DFT results

scheelite-type CsO4Tc(100), 9.0 Å thin film; HSE06; surface energy γ 0.2 J/m²
AgF (P63/mmc), (10-10) surface, 13.2 Å film; PBEsol; surface energy γ 0.3 J/m²
Al3InSb4(010) (Cm), 11.1 Å thin film; PBEsol; surface energy γ 0.6 J/m²
BaGe2Mn2(100) (I4/mmm), 8.1 Å thin film; SOGGA (remark: doubtful: it includes the strain energy of another functional's geometry); surface energy γ 1.0 J/m²
AsIn3Sb2(010) (C2/m), 8.9 Å thin film; r²SCAN; surface energy γ 0.4 J/m²
CuY3Zn2(101) (P4/mmm), 6.6 Å thin film; HSE06 (remark: doubtful: it includes the strain energy of another functional's geometry); surface energy γ 1.3 J/m²
As3Cd4Na(11-20) (R-3m), 8.9 Å thin film; HSE06 (remark: doubtful: it includes the strain energy of another functional's geometry); surface energy γ 0.5 J/m²
Co3SiU2(10-10) (P6_3/mmc), 8.7 Å thin film; CHGNet 0.3.0 (machine-learned potential); surface energy γ 1.3 J/m²
AuGa3Ge2La3(10-10) (P-62m), 18.9 Å thin film; PBEsol; surface energy γ 0.9 J/m²
LiNa2PSe4(100) (I-4), 7.1 Å thin film; PET-OMAD-S+D3(BJ) (machine-learned potential); surface energy γ 0.4 J/m²
Bi2ClS4Sc(010) (C2/m), 9.8 Å thin film; HSE06; surface energy γ 0.6 J/m²
BaCl4Pd(010) (Pbcn), 12.4 Å thin film; r²SCAN; surface energy γ 0.2 J/m²
GeO4Si(001) (P2_1/c), 9.4 Å thin film; AM05 (remark: doubtful: it includes the strain energy of another functional's geometry); surface energy γ 1.8 J/m²
F6PbZr(110) (Cmme), 6.2 Å thin film; vdW-DF-C09 (remark: doubtful: it includes the strain energy of another functional's geometry); surface energy γ 0.5 J/m²
Mn3B4 (Immm), (100) surface, 7.3 Å film; SevenNet-l3i5 (machine-learned potential); surface energy γ 2.2 J/m²
Pb4SnTe5(100) (I4/mmm), 9.1 Å thin film; HSE06; surface energy γ 0.2 J/m²
BaO5RhSr2(100) (Immm), 3.8 Å thin film; HSE06 (remark: doubtful: it includes the strain energy of another functional's geometry); surface energy γ 0.7 J/m²
Ga2PSb (P3m1), (11-20) surface, 10.2 Å film; PBEsol; surface energy γ 0.4 J/m²
Ba2Zn(101) (I4/mcm), 13.7 Å thin film; SevenNet-l3i5 (machine-learned potential); surface energy γ 0.2 J/m²
GaN2Sc(10-10) (R-3m), 5.4 Å thin film; rVV10 (remark: doubtful: it includes the strain energy of another functional's geometry); surface energy γ 1.6 J/m²
Mg2Rh (Cmcm), (010) surface, 13.6 Å film; PET-OMAD-S (machine-learned potential); surface energy γ 1.2 J/m²
Ag2AlPd2(110) (I4/mmm), 8.2 Å thin film; PET-OMAD-S (machine-learned potential); surface energy γ 1.4 J/m²
Ti2CSb (P63/mmc), (10-10) surface, 13.9 Å film; HSE06 (remark: doubtful: it includes the strain energy of another functional's geometry); surface energy γ 2.2 J/m²
IrLiMnO6(11-20) (P312), 10.0 Å thin film; r2SCAN+rVV10 (remark: doubtful: it includes the strain energy of another functional's geometry); surface energy γ 0.6 J/m²
Au2Mg3Zn2(100) (Cmmm), 10.1 Å thin film; r²SCAN; surface energy γ 1.0 J/m²
InMgZn(11-20) (P-6m2), 9.3 Å thin film; PBEsol; surface energy γ 0.7 J/m²
AuCsF6(11-20) (R-3), 4.0 Å thin film; r2SCAN+SOC (remark: doubtful: it includes the strain energy of another functional's geometry); surface energy γ 0.1 J/m²
Ac2H4S2Sr(100) (I4/mmm), 6.2 Å thin film; r²SCAN; surface energy γ 1.0 J/m²
AgBiCl6Rb2(100) (I4/m), 3.7 Å thin film; LDA (remark: doubtful: it includes the strain energy of another functional's geometry); surface energy γ 0.3 J/m²
N4Ti2VZr(11-20) (R-3m), 7.5 Å thin film; HSE06 (remark: doubtful: it includes the strain energy of another functional's geometry); surface energy γ 2.5 J/m²
hcp Ca(0001), 19.2 Å thin film; MEAM (force field); surface energy γ 0.4 J/m²
Ti4WCo3 (P4/mmm), (110) surface, 10.7 Å film; HSE06 (remark: doubtful: it includes the strain energy of another functional's geometry); surface energy γ 2.2 J/m²